DFT results

With SG4, we obtain for the (010) surface of La2RhGa in P21/m (7.8 Å film) (remark: doubtful: it includes the strain energy of another functional's geometry) a specific surface energy of 1.0 J/m^2. With DFT-r2SCAN, we obtain for the (100) facet of Sc₄IrBi₂ intermetallic in I4/mcm (11.0 Å film) a specific surface energy of 1.1 J/m^2. Calculations on the (100) facet of Au₂Ag intermetallic in Cmcm (4.1 Å film) with PET-OMAD-S (machine-learned potential) yield a specific surface energy of 1.2 J/m^2. Calculations on the (100) facet of ordered Cd₀.₆Zn₀.₄S₀.₆Te₀.₄ in I-4m2 (4.2 Å film) with N12 (remark: doubtful: it includes the strain energy of another functional's geometry) yield a specific surface energy of 0.2 J/m^2. With GAM, we obtain for the (100) facet of hafnium titanium nickel silicide HfTiNiSi₂ in I-4m2 (5.7 Å film) (remark: doubtful: it includes the strain energy of another functional's geometry) a specific surface energy of 2.0 J/m^2. Calculations on the (010) facet of Ti₂NbMo₃ intermetallic in Amm2 (8.7 Å film) with PET-OMat-S (machine-learned potential) yield a specific surface energy of 2.2 J/m^2. With optPBE-vdW, we obtain for the (11-20) facet of yttrium vanadium nitride YVN₂ in P6₃/mmc (7.7 Å film) (remark: doubtful: it includes the strain energy of another functional's geometry) a specific surface energy of 2.1 J/m^2. With rev-vdW-DF2, we obtain for the (11-20) facet of LaPt₄CuGa₂ intermetallic in R-3m (8.5 Å film) (remark: doubtful: it includes the strain energy of another functional's geometry) a specific surface energy of 1.5 J/m^2. With DFT-r2SCAN, we obtain for the (100) surface of Cs2NiPo2 in Immm (7.9 Å film) a specific surface energy of 0.4 J/m^2. Calculations on the (10-10) facet of ScS (scandium monosulfide) in P6₃/mmc (9.2 Å film) with rev-vdW-DF2 (remark: doubtful: it includes the strain energy of another functional's geometry) yield a specific surface energy of 1.2 J/m^2. Calculations on the (100) facet of tantalum cobalt silicide Ta₂CoSi₂ in C2/m (16.8 Å film) with DFT-r2SCAN yield a specific surface energy of 2.7 J/m^2. Calculations on the (10-10) facet of ordered CaMg₁.₅Zn₀.₅ in P6₃/mmc (5.3 Å film) with DFT-PBEsol yield a specific surface energy of 0.7 J/m^2. With EAM (force field), we obtain for the (100) facet of MgPtPd₄ intermetallic in Cmmm (7.8 Å film) a specific surface energy of 1.3 J/m^2. Calculations on the (11-20) facet of TiAuAl intermetallic in P6₃/mmc (8.8 Å film) with DFT-HSE06 (remark: doubtful: it includes the strain energy of another functional's geometry) yield a specific surface energy of 1.8 J/m^2. With EAM (force field), we obtain for the (010) facet of Ta₃W₂Mo₂ intermetallic in P-1 (6.0 Å film) (remark: doubtful: a label or description may not fit the structure that was computed) a specific surface energy of 2.7 J/m^2. With DFT-PBEsol, we obtain for the (100) facet of BaPtIn₃ intermetallic in I4mm (4.8 Å film) a specific surface energy of 0.8 J/m^2. Calculations on the (001) facet of zirconium copper silicide ZrCuSi in Pnma (14.4 Å film) with DFT-PBEsol yield a specific surface energy of 2.5 J/m^2. Calculations on the (110) surface of Ba8Pt3Pd2 in C2/m (15.3 Å film) with BEEF-vdW (remark: doubtful: it includes the strain energy of another functional's geometry) yield a specific surface energy of 0.4 J/m^2. Calculations on the (11-20) facet of CaZnSbH in R-3m (8.6 Å film) with DFT-PBEsol yield a specific surface energy of 0.5 J/m^2. With DFT (LDA), we obtain for the (110) facet of MoCu intermetallic in P4/mmm (9.0 Å film) a specific surface energy of 2.9 J/m^2. With PET-OMAD-S (machine-learned potential), we obtain for the (101) facet of barium rhodium germanide BaRh₂Ge₂ in I4/mmm (3.9 Å film) a specific surface energy of 1.2 J/m^2. With MACE-MPA-0 (machine-learned potential), we obtain for the (11-20) facet of Hf₃ZrCN₂ in R3m (4.8 Å film) a specific surface energy of 2.3 J/m^2. With DFT-r2SCAN, we obtain for the (11-20) facet of LiBaBi intermetallic in P6₃/mmc (9.9 Å film) a specific surface energy of 0.6 J/m^2. Calculations on the (010) facet of Fe₅Ga intermetallic in C2/m (8.0 Å film) with DFT-r2SCAN yield a specific surface energy of 2.2 J/m^2. With DFT-HSE06, we obtain for the (110) facet of Ag₄CuZn₅ intermetallic in P4/mmm (6.3 Å film) (remark: doubtful: it includes the strain energy of another functional's geometry) a specific surface energy of 1.0 J/m^2. Calculations on the (11-20) facet of ordered Cd₀.₈Zn₀.₂Se₀.₄Te₀.₆ in R3m (4.4 Å film) with DFT-r2SCAN yield a specific surface energy of 0.2 J/m^2. Calculations on the (100) facet of GaAl₄N₂P₃ in I-4m2 (7.2 Å film) with r²SCAN+D3(BJ) yield a specific surface energy of 1.1 J/m^2. With HSE03, we obtain for the (110) facet of W₂Mo intermetallic in I4/mmm (11.1 Å film) (remark: doubtful: it includes the strain energy of another functional's geometry) a specific surface energy of 3.6 J/m^2. With Stillinger-Weber (force field), we obtain for the (11-20) facet of ordered CdS₀.₂Se₀.₆Te₀.₂ in R3m (8.6 Å film) a specific surface energy of 0.7 J/m^2. With DFT-PBEsol, we obtain for the (001) facet of ordered K₀.₅Li₀.₅CuCl₂ in I222 (4.0 Å film) a specific surface energy of 0.1 J/m^2. Calculations on the (10-10) facet of Mo₃Co₃Al₂ intermetallic in R32 (4.0 Å film) with HSE12s (remark: doubtful: it includes the strain energy of another functional's geometry) yield a specific surface energy of 2.4 J/m^2. With DFT-PBEsol, we obtain for the (110) facet of Fe₂CoNi intermetallic in Pmmm (6.1 Å film) a specific surface energy of 2.5 J/m^2.